Computed values

gaseous RuH4⁻, doublet, anion of: ruthenium tetrahydride by ωB97X-D3(BJ) -> shortest center-to-ligand Ru-H distance 1.573 angstrom, largest Ru–H separation between centre and ligand 1.732 angstrom, smallest H–Ru–H bond angle 82 deg, largest hydrogen–ruthenium–hydrogen bond angle 135 deg
Ru(0001) under a methylated silica monolayer that faces it with 2 metal-bound oxygens and 2 hydroxyl groups per Si8O12 cell, a model of a low-k dielectric by r2SCAN+rVV10 (remark: an idealized interface) -> closest Ru-H distance 2.55 angstrom, closest Ru-O distance 2.15 angstrom, closest Ru-Si distance 3.25 angstrom, work function including the monolayer's own dipole 3.19 eV, Bader charge of the monolayer per cell -1.34 e
gaseous RuH2(CO)⁺, doublet, rearranged, cation of: carbonyldihydridoruthenium by ωB97X-D3(BJ) (remark: a ground state's spin is unsure) -> smallest Ru–H separation 1.645 angstrom, distance between Ru and C 1.859 angstrom
gaseous RuH2Cl2⁺, quartet, rearranged, cation of: dichlorodihydridoruthenium by ωB97X-D3(BJ) -> smallest Ru–H separation 1.546 angstrom, smallest Ru–Cl separation 2.121 angstrom
gaseous RuH2Cl⁺, quintet, rearranged, cation of: chlorodihydridoruthenium by ωB97X-D3(BJ) (remark: a ground state's spin is unsure) -> smallest Ru–H separation 2.067 angstrom, distance between Ru and Cl 2.144 angstrom